First-principles data

Calculations on germanium dangling bond with two Ge neighbors and one O neighbor, near the interface between Ge(001) and HfO2 (0.4 Å into the Ge from interface 2, the lower (001) face of Ge against HfO2, total charge 0, reaction: Ge-H + H′2 → Ge-H′ + HH′) with RPBE (remark: one path at one site in one model; an end point may not be fully relaxed; the path dips below its start; not checked against measurements) yield a reaction energy (final less initial state) of 0.00 eV. Calculations on V_O near the interfaces of SiO2 on polar-terminated Al0.25Ga0.75N (3.0 Å into the amorphous SiO2 from interface 1, the metal face, (0001), of Al0.25Ga0.75N against SiO2, total charge 0, reaction: Si-Si + H2O → Si-OH + H-Si) with HSE06 hybrid DFT (remark: one path at one site in one model; the molecule starts bonded to another atom; may include a change elsewhere in the stack; not checked against measurements) yield a reaction energy (final less initial state) of 0.69 eV.